Computed values

RuO* + * → Ru* + O* on Ru(10-11), with * a surface site; rev-vdW-DF2; d(Ru–O) at the transition state for the bond being cleaved 2.36 angstrom; imaginary frequency of the transition state (magnitude, rigid slab) 181 cm^-1; net Bader charge of the adsorbate at the transition state -0.75 e; zero-point energy correction to the forward activation energy -0.02 eV
monoclinic Ga2O3, Cr_Ga center, charge +1, spin 1, on the Ga site with 6 O at a mean 2.00 Å, about Cs symmetry, nucleus: O with 2 Ga at 1.86 to 2.01 Å and 1 Cr at 1.88 Å, 1.88 Å from the atom with the most spin, mean of 2 alike; PBEsol on HSE06 geometries; ¹⁷O isotropic hyperfine coupling constant 1.60 MHz; electron–nuclear dipolar coupling constant T for ¹⁷O (A∥ = A_iso + 2T) 1.97 MHz; oxygen-17 quadrupole coupling constant (QCC) 3.66 MHz; Voronoi atomic spin population ρ 0.020 electrons
a-InGaZnO4, O atom (neighbours Ga at 1.84 Å (which has 4 O), Zn at 2.00 Å (4 O), Zn at 2.10 Å (5 O), Zn at 2.22 Å (5 O)), defect-free, quenched sample 5, 1 eV broadening, energy scale calibrated to ZnO's measured peak; r²SCAN with a full core hole (remark: not checked against measurements; a learned potential made the glass); O K-edge absorption cross section at the 1st of 3 peaks 1.40 Mb; O K-edge absorption cross section at the 2nd of 3 peaks 0.52 Mb; peak absorption cross section σ_peak at the oxygen K edge (3rd peak out of 3) 0.40 Mb
CoAl intermetallic (Pm-3m), slip by 1/2[11-1] on (112); LDA on r²SCAN geometries (remark: not checked against measurements); unstable stacking fault energy γ_usf with relaxation only normal to the slip plane 1488 mJ/m²; γ-surface energy at the full slip vector, atoms relaxed only perpendicular to the slip plane 1572 mJ/m²
zincite (OZn), P_O center, charge -1; PBEsol; P self-force constant along the softest principal axis 15.4 eV/Å²; intermediate principal value of the onsite force-constant tensor Φii of the phosphorus atom 15.5 eV/Å²; largest eigenvalue of the on-site force-constant matrix of P 15.5 eV/Å²
aqueous cleavage of the Si-Si bond of SiH-Si at a corner of a ten-atom cage cut from silicon and capped with H, as on a (111) face (a cluster model of silicon) by HF, 3 further explicit waters, etchant at 1 mol/L, associative path; ωB97M-V/C-PCM//B3LYP-D4 (remark: this method missed its lab check); G_rel of the reactant complex (RC) at 25 °C, with the infinitely separated reactants set to zero 37.3 kJ/mol; G(TS1) − ΣG(isolated reactants) at 25 °C (Si–F bond formation and 2 H transfers) 100.5 kJ/mol; Gibbs free energy of TS2 (Si–Si cleavage and H transfer) relative to the separated reactants at 25 °C 138.3 kJ/mol; relative Gibbs energy of the post-reaction complex (25 °C, separated reactants as zero) -8.3 kJ/mol
O2Si (P3121), α-quartz structure, in shear on (01-11) along [-12-1-3], other stresses relaxed; r²SCAN (remark: the indices depend on the axes' setting, which may be turned 180° about c from the usual one); change in volume when sheared to 42% strain -5.8 %; change in volume when sheared to 43% strain -5.3 %; change in volume when sheared to 43.8% strain -5.1 %; change in volume when sheared to 44.6% strain -4.5 %; change in volume when sheared to 45.5% strain -7.3 %
the 180° domain wall on (010) in polar orthorhombic (Pca21) Hf0.5Zr0.5O2, with the tetragonal pattern kept and the polar layers shifted by half a cell, cations ordered in planes that alternate along c, at -2% biaxial strain across the polar axis; HSE06 on r²SCAN+rVV10 geometries (remark: not checked against measurements); domain wall energy density 337.8 mJ/m²; areal energy barrier for the whole domain wall to move by one step, oxygen not leaving its cation tetrahedron 74.9 mJ/m²